Calculated properties

- tetragonal Ta3TiC4 (tantalum titanium carbide) in I4/mmm, (100) surface, 11.0-Å-thick slab: r2SCAN surface energy γ 1.77 J m⁻²
- tetragonal La2Rh3ZnSi4 (lanthanum rhodium zinc silicide) in P-4m2, Au substitutional on Rh (5-fold site), site fraction 1/12: r2SCAN density of states N(E) averaged over approximately EF ± 0.4 eV 0.531 states/eV per atom
- tetragonal La3Si2C2 (100) surface in I4/mmm, 9.5-Å-thick slab: LDA (remark: doubtful: it includes the strain energy of another functional's geometry) surface energy γ 1.33 J m⁻²
- tetragonal SrCuMnGe2 (strontium copper manganese germanide) in I-4m2, (100) surface, 4.2-Å-thick slab: HSE06 computed Eg 0.00 eV
- rhombohedral Ti5Al2C2N in R-3m, Hf substitutional on Ti (next to 3 C), site fraction 1/20: AM05 density of states N(E) averaged over approximately EF ± 0.4 eV 0.393 states/eV per atom
- hexagonal Ti2VC (titanium vanadium carbide) in P6_3/mmc, neutral C vacancy, 32 atoms/cell: r²SCAN+rVV10 (remark: doubtful: the cells may differ in a second way, such as a distortion that only some of them made, so their differences needn't come from the stated change) density of states N(E) averaged over approximately EF ± 0.4 eV 0.940 states/eV per atom
- orthorhombic AgAlSTe in I2_12_12_1: PET-OMat-S (machine-learned potential) compression modulus 44 GPa
- inverse Heusler Fe2CoGe, Rh substitutional on Fe (next to 4 Fe and 4 Ge), site fraction 1/16: SOGGA (remark: doubtful: it includes the strain energy of another functional's geometry) ΔE_sub -0.23 eV
- orthorhombic GaAl2P3 (gallium aluminum phosphide) in Cmc2_1, (110) surface, 7.6-Å-thick slab: HISS+SOC computed Eg 2.93 eV
- tetragonal ordered LaIn0.5Ga0.5 in P4/mmm, Zn substitutional on Ga, site fraction 1/8: optPBE-vdW ΔE_sub 0.38 eV
- Y3Ag2Al in P-3m1, neutral Al-on-Y antisite (next to 5 Ag, 3 Al and 6 Y), 36-atom cell, from the pure elements: HSE06 (remark: doubtful: it includes the strain energy of another functional's geometry) formation energy 0.71 eV
- Sc2GaAl5N8 in Cm, neutral N vacancy (next to 3 Al and 1 Sc), 32-atom cell, from the pure elements: r2SCAN formation energy 5.42 eV